Computed values

Task: estimate the TASK on r²SCAN geometries result for InSb (F-43m) with Mg on 3.12% of the In sites (4.5×10²⁰ cm⁻³) (periodic array of neutral dopants, at the undoped r2SCAN+rVV10 lattice, no spin-orbit coupling) (remark: not checked against measurements).
Answer: doped-to-undoped band velocity ratio at the Fermi surface, corrected for supercell band folding 0.97, spectral weight of the unfolded band at the Fermi surface 99 %, site-projected band weight on Mg (Fermi surface) 0.2 % and band weight on replaced host atom (undoped, at FS) 0.6 %

Task: estimate the DD-PBE0 + transition-state theory with r²SCAN prefactors result for an O vacancy in amorphous In-Ga-Zn oxide (In:Ga:Zn = 2:1:1) (mean over sites) (remark: a learned potential made the glass; not checked against measurements; in r2SCAN it would probably ionise first at most sites; a larger cell would probably lower r2SCAN's barrier at most sites).
Answer: lg(k/s⁻¹) of lowest-barrier vacancy hopping at 100 °C in charge state 0 -12.3, lg(k/s⁻¹) of lowest-barrier vacancy hopping at 250 °C in charge state 0 -4.7 and lg(k/s⁻¹) of lowest-barrier vacancy hopping at 400 °C in charge state 0 -0.5

Q: What does harmonic transition-state theory on optB88-vdW//rev-vdW-DF2 give for the surface reaction IrH(PF3)4_ads → IrH(PF3)3_ads + PF3_ads on Ir(111) with an O precoverage of 5.0 × 10¹⁴ atoms/cm² (1.61 nm² cell) (remark: the same calculation in rev-vdW-DF2 missed its lab check on clean surfaces' barriers; any barrier to entering the layer is left out; the saddle is mainly another motion than the bond's breaking; may be too fast, as any rise to the separated fragments isn't counted)?
A: The log10 of the reactive sticking probability at 300 °C, assuming no blocking by the layer is -6.4.

Task: estimate the RPBE//rev-vdW-DF2 result for AlHF2* → AlHF* + F* on the Al-terminated Ni2Al3(10-11) surface (remark: this method puts whole depositions too far uphill).
Answer: reaction energy at infinite separation of the adsorbed species 0.03 eV

Task: estimate the HSE06 (partly with r²SCAN force constants) + T-matrix and Boltzmann transport result for Au on Si's site in zinc-blende GeSi (space group F-43m) (ordered model, charge +1, no free-carrier scattering, 1e20 defects/cm³) (remark: the same calculation in r2SCAN missed its lab check on dopants that give free carriers; rough, as its electronic state depends on the k-points; the real, disordered material conducts heat much less well; rough, as an atom is too loosely held to be harmonic; the force constants are rough).
Answer: average phonon-defect scattering rate at 0.5 THz due to force-constant changes only 11 ns⁻¹, average phonon-defect scattering rate at 1 THz due to force-constant changes only 380 ns⁻¹, average phonon-defect scattering rate at 1.5 THz due to force-constant changes only 63 ns⁻¹, average phonon-defect scattering rate at 2 THz due to force-constant changes only 44 ns⁻¹, average phonon-defect scattering rate at 3 THz due to force-constant changes only 120 ns⁻¹ and average phonon-defect scattering rate at 4 THz due to force-constant changes only 100 ns⁻¹

Q: What does r²SCAN+rVV10 give for the reaction Ga(CH3)3(g) → Ga(CH3)2* + CH3* (dissociative adsorption; Ga(CH3)2 goes to the N atom and CH3 to the In atom) at two top atoms that face each other across a trough (bare In and bare N) on InN(10-10) surface without adsorbates (1.61 nm² cell) (remark: this method missed its lab check on barriers)?
A: The E_a from the adsorbed state is 0.02 eV, the E_TS relative to separated reactants is -1.92 eV and the reverse barrier is 0.22 eV.

Q: What does PBEsol on HSE06 geometries give for a manganese dopant on a lanthanum site (Mn_La) in hexagonal lanthanum oxide (space group P-3m1, trigonal) (charge -1, spin 5/2, about C3v symmetry, nucleus: O with 1 Mn at 2.15 Å and 3 La at 2.33 Å, 2.15 Å from the atom with the most spin)?
A: The ¹⁷O hyperfine coupling (A_xx + A_yy + A_zz)/3 is -7.24 MHz, the anisotropic ¹⁷O hyperfine coupling constant b (A∥ = a + 2b) is -1.19 MHz, the nuclear quadrupole coupling constant of ¹⁷O is -2.03 MHz and the net unpaired spin inside the atomic Voronoi polyhedron is 0.098 electrons.

Task: estimate the transition-state theory on RPBE with PBEsol's prefactor result for a lone In ad-atom on Ru(10-10) (remark: the same calculation in r2SCAN+rVV10 missed its lab check on barriers; the slab's magnetism may be an artefact).
Answer: hop frequency per pathway in the easiest direction at 25 °C 8.6e+09 s⁻¹, hop frequency per pathway in the easiest direction at 100 °C 2.7e+10 s⁻¹ and hop frequency per pathway in the easiest direction at 250 °C 9.7e+10 s⁻¹

Q: What does HSE06 on r²SCAN geometries give for heavily germanium-doped BAs (F-43m, 1.1×10²¹ dopant atoms/cm³ on 3.12% of the arsenic sites) (periodic array of neutral dopants, at the undoped r2SCAN lattice, no spin-orbit coupling) (remark: this method missed its lab check)?
A: The computed doping-induced band gap change between the host-like band edges is -0.101 eV.

Task: estimate the RPBE result for a lone P ad-atom on Rh(111) (remark: not checked against measurements).
Answer: energy of adsorption from the free atom (negative for stable adsorption) -5.104 eV

Task: estimate the PBEsol on HSE06 geometries result for the zinc-zirconium pair (Zn_Al–Zr_Al) in wurtzite aluminum nitride (space group P63mc, hexagonal) (charge -1, spin 1/2, about Cs symmetry, nucleus: Al with 4 N at 1.82 to 1.90 Å, 3.14 Å from the atom with the most spin, mean of 2 alike).
Answer: quadrupole coupling constant C_Q(²⁷Al) 3.60 MHz and net unpaired spin inside the atomic Voronoi polyhedron 0.009 electrons

Q: What does PBEsol give for the band of the umbrella of CH3 bonded to C (mixed with the wag of CH2 bonded to C and O; 3 modes per cell) at the reacting site after the step O-H* + Hf(OEt)4 → O-Hf(OEt)3* + EtOH on α-cristobalite SiO2(101) with 4.9 single silanols per nm² (1.6 nm² cell) (remark: not checked against measurements; the product may have lower forms)?
A: The out-of-plane IR intensity per cell is 1.4 km/mol.